As measured, CsSmCdSe3 (Cmcm) has a band gap of 2.47 eV (single crystal, (010) face). According to LC-ωPBE, CsSmCdSe3 in Cmcm (based on the r²SCAN-rVV10 crystal structure) (remark: 4f levels left out) has a computed band gap of 7.68 eV.